DFT results

| Compound | Case | Functional | Remark | EA [eV] |
|---|---|---|---|---|
| AsSbSe<sub>2</sub>Te | two-dimensional structure | HSE06 | doubtful | 4.35 |
| vanadium molybdenum oxide V<sub>2</sub>MoO<sub>8</sub> | two-dimensional structure, uniaxial ε = +0.5% along the shortest lattice translation | PBE | doubtful | 7.16 |
| ordered AlSe<sub>0.5</sub>S<sub>0.5</sub> | two-dimensional structure | optB88-vdW | - | 4.02 |
| tin sulfide SnS<sub>2</sub> | two-dimensional structure, under an in-plane biaxial strain of +4.5% | r2SCAN | - | 5.37 |
| SnP<sub>2</sub>S<sub>6</sub> | two-dimensional structure, under an in-plane biaxial strain of +4% | PBE | - | 5.29 |
| ordered WS<sub>1.5</sub>Se<sub>0.5</sub> | two-dimensional structure, ε = +1.5% along the shortest lattice translation, zero transverse strain | r2SCAN | doubtful | 3.66 |
| ordered Hf<sub>0.5</sub>Zr<sub>0.5</sub>Se<sub>2</sub> | two-dimensional structure, uniaxial ε = +1% along the shortest lattice translation | rVV10 | - | 5.12 |
| GeO | sheet | HSE06 | - | 2.98 |
| MnBi2S4 | sheet | AM05 | - | 4.51 |
| ordered Sn<sub>0.5</sub>Ge<sub>0.5</sub>O | two-dimensional structure | PBEsol | - | 2.58 |
| WMoS<sub>3</sub>Se | two-dimensional structure | PBEsol | doubtful | 4.09 |
| SnGeSb<sub>4</sub>Te<sub>8</sub> | two-dimensional structure, under an in-plane biaxial strain of +2% | HSE06 | - | 4.37 |